Calculated properties

At the DFT-r2SCAN level, Ca4O3 [P-3] (remark: the magnetic order is undecided) shows a magnetic moment of 0.02 μB/atom.